Simulation summary

With vdW-DF3-opt1, we obtain for Rb2VSeCl5 (I4mm, no. 107) a theoretical energy band gap of 0.48 eV.